{"formula": "rutile tin(IV) oxide", "sg": "P4₂/mnm", "case": "Zn incorporated on the Sn sublattice, charge +1, spin 3/2, about Cs symmetry, nucleus: Sn with 6 O at 2.00 to 2.16 Å, 2.16 Å from the atom with the most spin, mean of 2 alike", "xc": "HSE06", "remark": "a lower, rearranged state exists; the isotropic part lacks core polarization", "smallest-magnitude principal value of the ¹¹⁹Sn hyperfine tensor [MHz]": 44.6, "¹¹⁹Sn HFC tensor principal value (second largest in magnitude) [MHz]": 46.6, "tin-119 hyperfine tensor eigenvalue with the largest absolute value [MHz]": 52.0}